binary-encounter-Bethe (BEB) theory on G0W0 levels//ωB97X-D3(BJ) run on gaseous WFCl2, name: dichlorofluorotungsten (remark: not checked against measurements) finished: peak total electron-impact ionization cross section = 13.0 Å², electron energy at the peak of the ionization cross section = 74 eV
HSE06 run on cubic BAs (F-43m), vanadium (V, which isn't a vacancy) on B's site finished: distance from the V atom to its nearest neighbour, B (charge +1) = 2.15 Å, displacement of the V atom from the lattice site (charge +1) = 1.95 Å, distance from the V atom to its nearest neighbour, B (charge 0) = 2.16 Å, displacement of the V atom from the lattice site (charge 0) = 1.93 Å, distance from the V atom to its nearest neighbour, B (charge -1) = 2.25 Å, displacement of the V atom from the lattice site (charge -1) = 1.84 Å
LAK on r²SCAN geometries run on amorphous In-Ga-Zn-O (In:Ga:Zn = 1:2:1), Zn atom (bonded to 5 O at 1.96 to 2.17 Å), defect-free, quenched sample 8 (remark: such values missed their lab check; a learned potential made the glass) finished: quadrupole coupling C_Q of ⁶⁷Zn = -17.8 MHz
r2SCAN run on Sc-substituted polar orthorhombic ZrO2 with Sc on 12.5% of cation sites and 3.12% of the O sites vacant to compensate it, (111) film at 0% biaxial strain, one quasi-random Zr28Sc4O62 cell, uniform polarization reversal with oxygen crossing the cation planes, through Pbcm (remark: the same calculation in r2SCAN+rVV10 missed its lab check; the polar phase is strongly distorted; real films switch at far lower fields) finished: intrinsic coercive field from the path's steepest slope (forward) = 19.0 MV/cm, intrinsic coercive field from the path's steepest slope (backward) = 17.5 MV/cm
PBEsol ΔSCF on r²SCAN+rVV10 geometries run on adsorbate-free Cu (111) facet, Cl atom (bonded to 3 Cu of the surface; one of 2 alike) of the adsorbed product of the step SiH2Cl* → SiH2* + Cl* (earlier: SiH2Cl2 dissociates at its bond to Cl), coverage 1.14 per nm² (remark: not checked against measurements; the product may have lower forms) finished: core-level Cl 2p3/2 binding-energy shift (relative to Cl bonded to Si in gaseous SiH2Cl2, after adding the adsorbate-free surface's work function) = -3.21 eV
ωB97M-V/C-PCM//B3LYP-D4 run on Ge–N bond-breaking reaction of GeF3-NHGe(OH)3 (a cluster representing an oxidized germanium nitride surface) with F⁻ in water, 3 further explicit waters, etchant at 1 mol/L, associative path (remark: this method missed its lab check) finished: Gibbs energy of the fourth transition state relative to the separated reactants (Ge-N breaks, 25 °C) = -63.5 kJ/mol, Gibbs energy of the product complex relative to the separated reactants (25 °C) = -83.2 kJ/mol
r2SCAN run on amorphous In-Ga-Zn-O (In:Ga:Zn = 2:3:1), Ga atom (bonded to 5 O; to 4 O without the defect; 3.99 Å from the defect) at an O vacancy (charge +2; the missing O was bonded to 1 In and 2 Ga; nearest metals Ga at 1.9 Å, Ga at 2.3 Å, In at 2.5 Å, In at 3.0 Å and Ga at 3.2 Å) (remark: such values missed their lab check; a learned potential made the glass) finished: quadrupole coupling C_Q of ⁷¹Ga = -21.3 MHz, field-gradient asymmetry η = 0.61
TASK on r²SCAN+rVV10 geometries run on 2H polytype of WSe2 (P63/mmc) with antimony replacing 6.25% of the selenium (2.0×10²¹ dopant atoms per cm³), bulk layered crystal, periodic array of neutral dopants, at the undoped r2SCAN+rVV10 lattice, no spin-orbit coupling (remark: the same calculation in HSE06 missed its lab check) finished: calculated change in the band gap on doping (between the host-like band edges) = -0.116 eV
PW6B95-D3(BJ)//ωB97X-D3(BJ) run on the gas-phase ligand exchange SiH2Cl2 + SiH4 → SiH3Cl + SiH3Cl (remark: not checked against measurements) finished: activation enthalpy at 298 K (from separated reactants, singlet path) = 163.6 kJ/mol
optB88-vdW//rev-vdW-DF2 run on reaction MoCl5* + SiI3* → MoCl4* + SiClI3* on Si-terminated hexagonal MoSi2(10-11) (remark: this method puts whole depositions too far uphill; the surface itself rearranges; an adsorbate has partly split) finished: reaction energy (each species adsorbed separately) = 0.68 eV
RPBE//rev-vdW-DF2 run on dissociation of Ru(PF3)5* into Ru(PF3)4* and PF3* on the Ru(0001) surface precovered with PF3 at 1.9 nm⁻², 1.59 nm² cell (remark: any barrier to entering the layer is left out; the saddle is mainly another motion than the bond's breaking; further bonds break past the saddle) finished: energy of the transition state relative to the gas-phase reactant = 2.09 eV
HSE06 run on α-quartz SiO2 (P3_221, #154), potassium–carbon defect pair (K_{i}–C_{O}), charge 0, spin 1/2, about C1 symmetry, nucleus: C with 3 Si at 1.82 to 1.84 Å, part of the defect and with the most spin finished: isotropic ¹³C hyperfine coupling a = 62.5 MHz, axial ¹³C hyperfine coupling b (A∥ = a + 2b) = 68.7 MHz, net spin on the atom (in its Voronoi cell) = 0.819 electrons, net s spin on the atom (in its PAW sphere) = 0.022 electrons, net p spin on the atom (in its PAW sphere) = 0.383 electrons
harmonic transition-state theory on rev-vdW-DF2 run on Al(C2H5)2_ads + CuCl_ads → Al(C2H5)2Cl_ads + Cu_ads on mixed Al/Cu-terminated θ-CuAl2(101) (remark: this method missed its lab check on barriers; the saddle is only one stage's, and another may be higher; DFT didn't follow the whole path) finished: log10 of the forward rate constant in s⁻¹ (200 °C, per site at unit coverages) = 11.8, log10 of the forward rate constant in s⁻¹ (300 °C, per site at unit coverages) = 11.8, log10 of the forward rate constant in s⁻¹ (400 °C, per site at unit coverages) = 11.8, log10 of the backward rate constant in s⁻¹ (300 °C, per site at unit coverages) = 9.5
PBEsol on rescaled r²SCAN geometries run on TaN (Fm-3m, #225), freestanding 0.22-nm-thick (100)-oriented thin film, 1 atomic layer (remark: this method missed its lab check on elements' work functions) finished: work function = 4.50 eV
r²SCAN+rVV10 run on Au(111) at zero adsorbate coverage, etch step Cl2(g) → Cl (on 2 Au) + Cl (on 3 Au) (Cl2 breaking its Cl-Cl bond), 1.16 nm² cell (remark: a structure isn't fully relaxed) finished: zero-point correction to the activation barrier (from the start of the path) = 0.00 eV, zero-point correction to the transition-state energy (relative to the separated reactants) = -0.01 eV
r²SCAN on r²SCAN+rVV10 geometries run on clean anatase TiO2(101), Mo atom (bonded to 6 F, and to O of the surface) of intact adsorbed MoF6, coverage 0.86 per nm² (remark: at best metastable, as a reacted form is lower; less sure, as electrons probably drifted into a level that the hole pulls down) finished: Bader charge of Mo (with the core hole, counting its charge) = 2.80 e, adsorbate's gain of Bader electrons with the core hole (which overstates the charge transfer) = 0.62
rev-vdW-DF2 run on bare (1-102) surface of α-Al2O3, ordered monolayer of the phosphonic acid C6H7O3P (R-PO(OH)2 → RPO3H* + H*, R = phenyl, H* on a surface anion) (remark: not checked against measurements; a small difference, which magnifies errors; at one density or more, protons moved, so the layer isn't quite the equation's product) finished: reaction energy per added molecule (on going from 2.74 to 4.11 per nm², negative if favourable) = -4.4 eV
PBEsol + non-self-consistent spin-orbit coupling on rescaled r²SCAN geometries run on Re (P6_3/mmc, #194) (remark: not checked against measurements) finished: bulk ballistic conductance per area at 300 K (along [10-10]) = 0.974 ×10¹⁵ S/m²
r2SCAN run on GaN, hydrogen–tin defect pair (H_{i}–Sn_{Ga}), net spin 0 μB at charge +2 and 1 μB at charge +1, in a metastable form at charge +2 (remark: one charge is never the lowest (negative U); the pair isn't bound at some charges; one vibration describes it poorly; from an extrapolated curve; such barriers missed their lab check, and real ones can be far lower) finished: classical capture barrier from the configuration-coordinate curves (electron capture at charge +2) = 0.33 eV, Marcus capture barrier (electron capture at charge +2) = 0.11 eV, Marcus capture barrier (hole capture at charge +1) = 0.01 eV
CCSD(T)//ωB97X-D3(BJ) run on gas-phase dissociative ionization e⁻ + GaCpMe2 → GaCpMe⁺ + CH3 + 2 e⁻ (remark: not checked against measurements) finished: thermochemical threshold energy at 0 K = 8.51 eV
PBEsol run on Ca segregated to the Σ3(110) twist grain boundary of bcc Mo, one solute atom per 0.84 nm² (remark: only its sign in r2SCAN was checked against measurements) finished: Rice-Wang change in the work of separation per solute atom (negative if embrittling) (solute at its most stable site on either fracture surface) = -3.75 eV
ωB97M-V//r²SCAN+rVV10 run on clean (-111)-oriented slab of monoclinic ZrO2, reaction Zr(dmae)2* + Hdmae(g) → Zr(dmae)3* + H* (on O) (dmae = 2-dimethylaminoethoxide) at a top Zr atom (originally bonded to 6 O), 1.33 nm² cell (remark: not checked against measurements; a state may be metastable; crowded by its periodic images) finished: reaction energy of the ligand's uptake = -1.44 eV
HSE06 run on amorphous HfO2 on amorphous InGa3Zn2O8, Ga atom (bonded to 4 O at 1.84 to 1.90 Å; 2.0 Å from the defect's centre; 1.8 Å into the amorphous InGa3Zn2O8 from the interface) at C on O's site with added H (charge +7; 2.9 Å into the amorphous InGa3Zn2O8 from the interface) in a stack (remark: one small model of the interface; includes a wider rearrangement of the stack; an unsure alignment; atoms move off their sites) finished: intrinsic-atomic-orbital (IAO) charge of Ga (ground state) = 1.11 e
HSE06 on r²SCAN geometries run on an extra W atom in amorphous SiO2, charge +2, Fermi level at mid-gap, mean over cells' lowest sites (remark: not checked against measurements; a learned potential made the glass) finished: solution energy (against a free W atom) = -1.32 eV
optB88-vdW//rev-vdW-DF2 run on reaction Ir(C2H4)2(acac)* → Ir(CH3C(O)CC(CH3)O)(C2H4)2* + H* on Ir(111) precovered with 11.2 Al per nm², 1.61 nm² cell, acac: acetylacetonate (remark: the same calculation in rev-vdW-DF2 missed its lab check on clean surfaces' barriers; the surface itself rearranges; an adsorbed state may be short-lived; the barrier may be too high, as the path starts above the reactants' lowest state; the search may have missed a lower arrangement of the layer) finished: activation barrier from the adsorbed reactant = 1.96 eV
r²SCAN-D4//ωB97X-D3(BJ) run on the gas-phase dissociative ionization e⁻ + ZrCl3(hmds) → ZrCl2(hmds) + Cl⁺ + 2 e⁻, hmds: bis(trimethylsilyl)amido (remark: not checked against measurements) finished: thermochemical threshold energy at 0 K = 18.03 eV
r²SCAN+rVV10 run on bare W(110), C atom (bonded to H, 2 C and Ru, and to W of the surface) of intact adsorbed Ru(EtCp)2, coverage 0.88 per nm² (remark: partly dissociated, with a bond stretched by over 18%) finished: bond length C-H = 1.09 Å, shortest bond length C-C = 1.54 Å, longest bond length C-C = 1.56 Å, bond length C-Ru = 2.29 Å, bond length C-W (to the surface) = 2.26 Å, height above the adsorbate-free surface's top heavy atom = 2.3 Å
r2SCAN run on amorphous In-Ga-Zn-O (In:Ga:Zn = 1:4:1), Ga atom (with a share of the trapped electrons; neighbours O at 1.85, 1.90 and 2.00 Å; nearest metal In at 2.61 Å; 2.61 Å from the defect) at interstitial H (charge -1; as a hydroxyl; nearest metals Ga at 2.3 Å, Ga at 2.4 Å, Ga at 2.6 Å, Ga at 2.7 Å and Ga at 2.8 Å) (remark: a learned potential made the glass; metals trap two of the electrons, and in HSE06 such forms are almost never as stable as charge +1; includes a lasting rearrangement of the glass) finished: gain of s electrons in the atom's sphere (relative to the same atom without the defect) = 0.11
r2SCAN run on a Ge vacancy near the interface of SiO2 on relaxed Si0.25Ge0.75(001), 3.3 Å into the Si0.25Ge0.75 from interface 2, at a site bonded to 3 Ge + 1 Si (remark: one site in one model; a nearby site is lower; a lower state of another sort isn't counted; the same calculation in HSE06 missed its lab check) finished: transition level above valence band of Si0.25Ge0.75 (-1/-2) = 0.42 eV
r2SCAN run on thallium-doped Si3Ge (P-4m2) containing 3.8×10²⁰ cm⁻³ of substitutional Tl_Ge (3.12% of that sublattice), ordered alloy, periodic array of neutral dopants, at the undoped r2SCAN lattice, no spin-orbit coupling (remark: not checked against measurements) finished: number of free holes per dopant = 1
HSE06 run on HfSiO4 (I4_1/amd, #141), cobalt incorporated on the hafnium sublattice (Co_{Hf}), net spin 6 μB at charge +1 and 5 μB at charge 0 (remark: the same atoms are lower as another defect; the spin is unsure) finished: mass-weighted displacement ΔQ between the charge states (+1/0) = 2.89 amu^½ Å, largest displacement of an atom between the charge states (+1/0) = 0.21 Å
PBEsol on HSE06 geometries run on β-Ga2O3, vacancy–zinc defect pair (V_{O}–Zn_{Ga}), charge 0, spin 1/2, on the O site with 3 Ga at a mean 1.91 Å and the Ga site with 6 O at a mean 2.00 Å, about C1 symmetry, nucleus: Ga with 5 O at 1.91 to 1.98 Å, 3.51 Å from the atom with the most spin (remark: this charge is never the stable one; the isotropic part lacks core polarization) finished: isotropic ⁶⁹Ga hyperfine coupling a = 129 MHz, axial ⁶⁹Ga hyperfine coupling b (A∥ = a + 2b) = 6.17 MHz